Simulation summary

r²SCAN+rVV10//rev-vdW-DF2 predicts that the reaction [CH3][N]1[Si]2[N]([CH3])[C]12[CH3]* → cyclo[C(CH3)N(CH3)SiN(CH3)]* on Ir(111) (remark: not checked against measurements) has a ΔE$_{rxn}$ (species adsorbed separately) of 0.39 eV.

r²SCAN ΔSCF on HSE06 geometries gives a Hf atom (bonded to 5 O at 1.94 to 2.32 Å and 1 Zr at 3.38 Å; 1.8 Å from the defect's centre; 1.5 Å into the orthorhombic Hf0.5Zr0.5O2 from the interface) at an O vacancy (charge -2; 1.8 Å into the orthorhombic Hf0.5Zr0.5O2 from the interface) in a stack of orthorhombic Hf0.5Zr0.5O2(100) on amorphous SiO2 (remark: atoms' shifts narrowly missed their lab check; one small model of the interface; the alloy is an ordered stand-in; the frozen core made Hf's shifts 21% too large in test molecules) a core-level Hf 4f binding-energy shift (relative to the mean line inside the orthorhombic Hf0.5Zr0.5O2 without the defect) of -1.95 eV.